r²SCAN run on trigonal CoAg2Cu3 (space group P-3m1), (10-10)-oriented surface, 4.6 Å thin film finished: net magnetic moment = 0.32 μB/atom
SCAN+rVV10 run on Pd4Ni, (001)-cut slab, slab thickness ca. 9 Å, Miller indices {100} in the underlying cubic lattice, Li substitution at the outermost Pd positions finished: net magnetic moment = 0.23 μB/atom
GGA-PBEsol run on Ho2CF2, (11-20)-cut slab, with a thickness of about 7 Å finished: net magnetic moment = 1.60 μB/atom
r²SCAN run on tetragonal SrCo2Ga2 (space group I4/mmm), (100)-oriented surface, 6.2 Å thin film finished: net magnetic moment = 0.53 μB/atom
GGA-PBEsol run on MnRhTe (space group F-43m), (110) surface, 8.6 Å film finished: net magnetic moment = 1.33 μB/atom
HSE run on tetragonal FeRh4ZnSnPb (space group I-4m2) finished: net magnetic moment = 0.54 μB/atom
LDA run on tetragonal CeAgAs2 (space group P4/nmm), (100)-oriented surface, 6.1 Å thin film finished: net magnetic moment = 0.10 μB/atom
GAM run on DyPd2In (space group Fm-3m), (110) surface, 4.7 Å film finished: net magnetic moment = 1.11 μB/atom
LDA run on tetragonal RhNiCu2 (space group I-4m2), (100)-oriented surface, 5.5 Å thin film finished: net magnetic moment = 0.20 μB/atom
r²SCAN run on Ni5Co5Cu (space group Cm) finished: net magnetic moment = 1.13 μB/atom
GGA-PBEsol run on tetragonal NiBiO4 (space group I4_1md), (110)-oriented surface, 9.5 Å thin film finished: net magnetic moment = 0.15 μB/atom
GGA-PBEsol run on orthorhombic AgNi2GaF8 (space group Cmmm), (100)-oriented surface, 10.0 Å thin film finished: net magnetic moment = 0.33 μB/atom
GGA-PBEsol run on Pt8Ni (space group I4/mmm), (100) surface, 12.3 Å film finished: net magnetic moment = 0.22 μB/atom
HSE12 run on cubic Mn2FeGa (space group Fm-3m), (110)-oriented surface, 8.2 Å thin film finished: net magnetic moment = 2.66 μB/atom
HSE run on tetragonal Rb2NiCl5 (space group I4mm) finished: net magnetic moment = 0.12 μB/atom
TM run on orthorhombic TaFeGe (space group Pnma), (010)-oriented surface, 7.6 Å thin film finished: net magnetic moment = 0.42 μB/atom
EV93 run on GdAlO3 perovskite (space group Pnma) finished: net magnetic moment = 1.40 μB/atom
HSE run on RuCo2Cu (space group I-4m2) finished: net magnetic moment = 1.48 μB/atom
r²SCAN run on Fe4Ni5, (100) film, about 11 Å thick ({110} on the underlying cubic axes), with Mn for the outermost Fe finished: net magnetic moment = 1.76 μB/atom
MS0 run on tetragonal TaNbMoMn (space group P4mm), (110)-oriented surface, 6.6 Å thin film (remark: doubtful: the cells may be in different spin or electronic states, so their differences needn't come from the stated change) finished: net magnetic moment = 0.47 μB/atom
r²SCAN run on Cr5Co (space group Cmmm), (100) surface, 5.9 Å film (remark: doubtful) finished: net magnetic moment = 0.60 μB/atom
GGA-PBEsol run on cubic ScFeIrRh (space group F-43m), (110)-oriented surface, 6.5 Å thin film finished: net magnetic moment = 0.96 μB/atom
BEEF-vdW run on PdNiF6 (space group R-3), (10-10) surface, 7.1 Å film finished: net magnetic moment = 0.17 μB/atom
r²SCAN run on orthorhombic Co5RuGe2Si (space group Amm2) finished: net magnetic moment = 0.77 μB/atom
r²SCAN run on orthorhombic Fe2GaB2 (space group Cmmm) finished: net magnetic moment = 0.61 μB/atom
GGA-PBEsol run on hexagonal CePd2In (space group P6_3/mmc), (10-10)-oriented surface, 11.9 Å thin film (remark: doubtful) finished: net magnetic moment = 0.01 μB/atom
vdW-DF2 run on tetragonal Gd2CoAl4Ge2 (space group I4/mmm) finished: net magnetic moment = 1.56 μB/atom
GGA-PBEsol run on rhombohedral SrCrF6 (space group R-3m), (11-20)-oriented surface, 10.7 Å thin film (remark: doubtful: two programs disagree under PBEsol) finished: net magnetic moment = 0.25 μB/atom
LDA run on cubic V4CoOs3 (space group Im-3m) finished: net magnetic moment = 0.28 μB/atom
GGA-PBEsol run on tetragonal RbMoPO5Cl (space group P4/nmm) finished: net magnetic moment = 0.11 μB/atom
GGA-PBEsol run on monoclinic CoCr2Se4 (space group C2/m), (001)-oriented surface, 10.9 Å thin film (remark: doubtful: the cells may differ in a second way, such as a distortion that only some of them made, so their differences needn't come from the stated change) finished: net magnetic moment = 0.54 μB/atom
r²SCAN run on tetragonal CoNi5Cu4 (space group P4/mmm) finished: net magnetic moment = 0.42 μB/atom